DFT results

formula & space group & case & theory & remark & result \\
\hline
LaNi2Al3 & P6/mmm & neutral La vacancy, 36-atom cell, from the pure elements & PET-OMat-S (machine-learned potential) & - & energy of formation 4.30 eV \\
SnZnCu$_2$Se$_3$Te & Cm, monoclinic & zinc-site gold, substituted fraction x = 1/4 & DFT (r2SCAN) & - & a 8.238 Å; unit cell dimension b 8.186 Å; lattice constant c 7.119 Å; mean distance between the dopant and its 4 nearest neighbours 2.614 Å; relative change in mean atomic volume 0.560 % \\
SnNiPd & P2$_1$/m, monoclinic & (001) facet, t$_{film}$ = 12.4 Å & DFT (r2SCAN) & - & N(E) within ~0.2 eV of E$_F$ 0.392 states/eV per atom \\
ZnRu$_2$Cr & P4/mmm, tetragonal & neutral oxygen in an interstitial position, 32-atom host supercell & DFT (r2SCAN) & - & N(E) within ~0.4 eV of E$_F$ 0.731 states/eV per atom \\
Rh$_2$V$_3$Ta$_3$ & R32, rhombohedral & (10-10) facet, t$_{film}$ = 6.0 Å & r²SCAN+SOC & - & N(E) within ~0.2 eV of E$_F$ 1.171 states/eV per atom \\
rutile SnO2 & P42/mnm & (101) surface, 8.0 Å film & hybrid DFT (HSE06) & - & average distance from each atom to its closest neighbor 2.017 Å; height difference between the highest and lowest nuclei in the film 6.925 Å; minimum distance between any two atoms 1.960 Å \\
IrCs$_2$ClBr$_5$ & I4mm, tetragonal & iridium-site iron, substituted fraction x = 1/4 & DFT (r2SCAN) & - & N(E) within ~0.4 eV of E$_F$ 0.619 states/eV per atom; electron spin polarization in an energy window around E$_F$ -29.18 %; net spin magnetisation per cell 8.235 Bohr magnetons; largest on-site spin moment 3.871 Bohr magnetons \\
B2 AlIr & Pm-3m, cubic & aluminum-site bismuth, substituted fraction x = 1/16 & DFT (LDA) & doubtful: it includes the strain energy of another functional's geometry & substitutional energy 5.93 eV \\
AlYSi & I4$_1$md, tetragonal & - & DFT (PBEsol) & - & N(E) within ~0.2 eV of E$_F$ 0.126 states/eV per atom \\
NbSr$_3$LiO$_6$ & R-3c, rhombohedral & lithium-site sodium, substituted fraction x = 1/4 & DFT (r2SCAN) & - & a 9.810 Å; lattice constant c 11.28 Å; mean distance between the dopant and its 6 nearest neighbours 2.369 Å; relative change in mean atomic volume 0.865 % \\
RuPt2Ni2Al5 & P4mm & (110) surface, 8.5 Å film & TASK & - & WF 4.58 eV \\
MnMg$_3$O$_4$ & I4/mmm, tetragonal & (100) facet, t$_{film}$ = 10.6 Å & BEEF-vdW & not the ground state & magnetization M 0.62 Bohr magnetons per atom \\
CrLiBr$_4$ & - & neutral chromium-on-lithium antisite defect in a sheet, 36-atom host supercell & DFT (LDA) & - & WF 5.36 eV \\
Sc$_2$AsS & R-3m, rhombohedral & - & DFT (PBEsol) & - & N(E) within ~0.2 eV of E$_F$ 0.375 states/eV per atom; average Fermi velocity 6.133 10⁵ m/s; Hill shear modulus 63.86 GPa; Young's modulus (Voigt–Reuss–Hill average) 157.6 GPa; second-order elastic constant C$_{11}$ 178.4 GPa; second-order elastic constant C$_{12}$ 50.08 GPa \\
AlCr$_2$C & R3m, rhombohedral & chromium-site titanium (site 2 of 2), substituted fraction x = 1/14 & DFT (PBEsol) & - & N(E) within ~0.4 eV of E$_F$ 0.817 states/eV per atom \\
Ni$_2$PdFe$_2$ & P4/mbm, tetragonal & (100) facet, t$_{film}$ = 10.1 Å & TASK & - & magnetization M 1.65 Bohr magnetons per atom \\
MgCa$_2$AsSb & Cmc2$_1$, orthorhombic & - & DFT (PBEsol) & - & direction-averaged hole mass m$_h$ (harmonic mean) 0.464 mₑ; Hill shear modulus 25.95 GPa; Young's modulus (Voigt–Reuss–Hill average) 64.65 GPa; polycrystalline Poisson's ratio ν (Hill average) 0.246; isotropic aggregate V$_P$ 4.571 km/s \\
Zn$_3$YCa$_2$ & P4/mmm, tetragonal & (110) facet, t$_{film}$ = 10.1 Å & PET-OMAD-S (machine-learned potential) & - & surface energy γ 0.75 J/m² \\
RuNiBaGe$_2$ & I-4m2, tetragonal & (100) facet, t$_{film}$ = 6.1 Å & HSE03 & - & computed E$_g$ 0.00 eV \\
LaNi4Si2 & I4/mcm & (101) surface, 12.8 Å film & HSEsol & - & N(E) within ~0.2 eV of E$_F$ 0.442 states/eV per atom \\
CdSO₄ (cadmium(II) sulfate) & Cmcm, #63 & - & DFT (r2SCAN) & - & a 5.346 Å; unit cell dimension b 8.223 Å; lattice constant c 7.178 Å \\
CuSr$_2$O$_3$ & Immm, orthorhombic & - & mTASK & - & N(E) within ~0.4 eV of E$_F$ 0.112 states/eV per atom \\
KAcSeTe & R3m & - & DFT (r2SCAN) & - & electron effective mass m* 0.53 mₑ \\
InCu$_4$Au$_4$ & I4/m, tetragonal & - & DFT (r2SCAN) & - & N(E) within ~0.2 eV of E$_F$ 0.235 states/eV per atom \\
Al$_5$GaP$_6$ & P-4m2, tetragonal & neutral gallium-on-aluminum antisite defect (site 3 of 3), 48 atoms per supercell, pure elements as reference & TPSS & doubtful: it includes the strain energy of another functional's geometry & energy of formation 0.47 eV \\
ordered Mg$_{0.5}$Hg$_{0.5}$I & - & (11-20)-oriented slab, around 8 Å in thickness, indices relative to the ordered structure's axes, outermost I exchanged for Br & HISS & - & IP 5.43 eV \\
AgAu$_{12}$Pt$_3$ & P4/mmm, tetragonal & gold-site zinc (site 4 of 5), substituted fraction x = 1/24 & hybrid DFT (HSE06) & - & N(E) within ~0.4 eV of E$_F$ 0.242 states/eV per atom \\
Na2ScCrSe4 & P2/m & - & DFT (r2SCAN) & - & a 6.635 Å; unit cell dimension b 3.846 Å; lattice constant c 7.210 Å \\
W$_3$Nb$_5$ & P4/mmm, tetragonal & (110) facet, t$_{film}$ = 9.1 Å & r²SCAN+SOC & - & N(E) within ~0.2 eV of E$_F$ 0.920 states/eV per atom \\
AlPdTi & P6$_3$/mmc, hexagonal & (10-10) facet, t$_{film}$ = 7.7 Å & MS-B86bl & doubtful: it includes the strain energy of another functional's geometry & surface energy γ 2.03 J/m² \\
Pt$_2$YCa & - & (110)-oriented slab, around 10 Å in thickness, indices relative to the ordered structure's axes, outermost Ca exchanged for Ba & HISS & - & N(E) within ~0.2 eV of E$_F$ 0.387 states/eV per atom \\
ordered Ge$_{0.5}$Si$_{6.5}$C & Cm, monoclinic & silicon-site indium (site 1 of 10), substituted fraction x = 1/26 & DFT (r2SCAN) & - & N(E) within ~0.4 eV of E$_F$ 0.120 states/eV per atom \\